DFT results

r2SCAN gives K₃Ag₃As₂ [R3̄m, no. 166] an elastic stiffness constant C33 of 49.74 GPa, an elastic stiffness constant C44 of 13.23 GPa, a ν_H of 0.303, a longitudinal acoustic velocity (polycrystalline average) of 3.106 km/s, an isotropic aggregate V_S of 1.651 km/s and a θ_D from the mean sound velocity of 181.6 K. MS-B86bl gives a neutral N vacancy defect (next to 3 Hf and 3 Y) in Y₂HfN₃ [P3̄m1, no. 164] (24-atom cell, from the pure elements) (remark: doubtful: it includes the strain energy of another functional's geometry) a formation energy E_f of 3.80 eV. r2SCAN gives the (0001) surface of CmCl3 [P63/m] (8.2 Å film) a net magnetic moment μ of 1.75 μB/atom. r²SCAN+D3(BJ)-ATM gives Pt₅GaAs [P4/mmm, no. 123] a density of states within about 0.4 eV of the Fermi energy of 0.206 states/eV per atom. HSE06 predicts that the (100) surface of AlB2As3 [I-4m2] (8.9 Å film) (remark: doubtful: it includes the strain energy of another functional's geometry) has a surface energy of 1.02 J/m2. PET-OMAD-S (machine-learned potential) predicts that ordered AlP₀.₄As₀.₂Sb₀.₄ [Imm2, no. 44] (remark: without LO-TO splitting) has a highest Γ-point phonon frequency of 417 1/cm. r2SCAN gives Y2Ir3Rh [R-3m] a length of lattice vector a of 5.332 Å and a c lattice constant of 13.04 Å. HISS predicts that a thin (100)-oriented layer of Rb₃NiO₂ (about 9 Å thick, with Cs for the outermost Rb) has a maximum site-projected spin moment of 0.939 Bohr magnetons. LDA gives Co₃RhCu₄Al₈ [Imm2, no. 44] (remark: doubtful: it includes the strain energy of another functional's geometry) a ΔH_f of -0.52 eV atom⁻¹. PET-OMat-S (machine-learned potential) predicts that a Sb-on-Mo substitution in ordered W₀.₅Mo₀.₅STe [R3m, no. 160] (1 in 4) (remark: doubtful: it includes the strain energy of another functional's geometry) has a substitution energy E_sub of 3.62 eV. PBEsol gives the (110) surface plane of TaRu₂In [P4/mmm, no. 123] (9.0 Å film) a WF of 4.69 eV. r²SCAN+rVV10 predicts that the (100) surface plane of ordered MgSn₀.₅Si₀.₅P₂ [I4̄, no. 82] (14.5 Å film) has a surface energy of 1.17 J/m2. r²SCAN+rVV10 predicts that Sb substituting for V in MoVTe4 [P-3m1] (1 in 6) (remark: doubtful: the moment doesn't fit the electron count, so bands are partly filled on this k-mesh) has a net magnetic moment of the simulation cell (spin only) of 5.756 Bohr magnetons and a maximum site-projected spin moment of 1.685 Bohr magnetons. LDA predicts that TiPt₆Sn [P4/mmm, no. 123] has a density of states within about 0.4 eV of the Fermi energy of 0.462 states/eV per atom. r2SCAN predicts that Mg₄Ag₃Sn [R3̄m, no. 166] has a mean atomic volume of 19.3 A^3/atom. HSE06 predicts that Sc₃Cu₃SiGe₂ [P6̄2m, no. 189] has a computed energy band gap of 0.00 eV. DD-RSH-CAM gives Lu₂C₃N₆ [R32, no. 155] a computed maximum bandgap in the neighbourhood of the Fermi energy of 6.336 eV and a computed HOMO-LUMO gap of 6.336 eV. HSE06 predicts that the (100) surface plane of PdAgF₄ [C2/m, no. 12] (14.3 Å film) (remark: doubtful) has a WF of 6.97 eV. r²SCAN+SOC gives a Sb-on-Te substitution (site 1 of 4) in CuGa₅Te₈ [C2, no. 5] (1 in 24) (remark: doubtful: it includes the strain energy of another functional's geometry) a substitution energy E_sub of 0.73 eV. HSE06 predicts that an As-on-Sn substitution (site 4 of 6) in AuCuInSn₃ [P3m1, no. 156] (1 in 18) has a substitution energy E_sub of 0.16 eV. HSEsol predicts that the (001) surface of Hf2CrN3 [I4/mmm] (6.6 Å film) has a computed energy band gap of 0.00 eV. PBEsol gives Ru₂CoAl₂ [I4/mmm, no. 139] (remark: without LO-TO splitting) a highest Γ-point phonon frequency of 397 1/cm. PBEsol+DMFT gives a neutral Sn vacancy defect in Hf₂Fe₃Sn [P6₃/mmc, no. 194] (36-atom cell) a maximum PM-phase persistent d-shell moment of 1.522 Bohr magnetons and a maximum instantaneous local moment of a d shell of 2.238 Bohr magnetons. LDA predicts that NbRh [P2/m] has a density of states within about 0.2 eV of the Fermi energy of 0.992 states/eV per atom. AM05 predicts that Y₄Ir₇Ge₆ [Im3̄m, no. 229] has a density of states within about 0.4 eV of the Fermi energy of 0.389 states/eV per atom. HLE16 gives the (100) surface plane of TlAuI₆ [C2/m, no. 12] (21.6 Å film) an EA of 6.52 eV. r2SCAN gives ordered Cd₀.₅Zn₀.₅S₀.₇₅Te₀.₂₅ [P3m1, no. 156] a computed energy band gap of 0.80 eV. PBEsol gives CuGa₂AsTe₂ [I4̄m2, no. 119] an elastic stiffness constant C44 of 38.91 GPa, a ν_H of 0.287, a longitudinal acoustic velocity (polycrystalline average) of 4.119 km/s, an isotropic aggregate V_S of 2.251 km/s and a θ_D from the mean sound velocity of 254.3 K. BEEF-vdW gives CrFeIr₆ [Pmma, no. 51] (remark: not the ground state) a density of states within about 0.4 eV of the Fermi energy of 0.975 states/eV per atom, a spin polarization near the Fermi level of 18.49 % and a maximum site-projected spin moment of 2.793 Bohr magnetons. HSE06+D3 gives a sheet of AuHS [Aem2] (3 layers) an EA of 2.43 eV. PBEsol+D3(BJ) gives the (112̄0) surface plane of KBiSe₂ [R3m, no. 160] (8.4 Å film) (remark: doubtful: it includes the strain energy of another functional's geometry) a surface energy of 0.68 J/m2. MACE-MPA-0 (machine-learned potential) gives the (101̄0) surface plane of BaCuO₂ [P3₁21, no. 152] (11.4 Å film) a surface energy of 0.70 J/m2.